Within r2SCAN-D4 geometry with van der Waals radii, Ni(pyz)2(SnF6) under +0.5% strain is found to have a limiting pore aperture of 3.08 Å.